Calculated properties

PBEsol predicts that Sc3Rh2Ag [P4/mmm] has an ab-plane electron-phonon resistivity at 300 K of 14.63 μΩ·cm, a ρ$_c$ (phonon-limited, 300 K) of 10.63 μΩ·cm, an electron-phonon coupling parameter of 0.247 and a 300 K electron mean free path of 10.08 nm.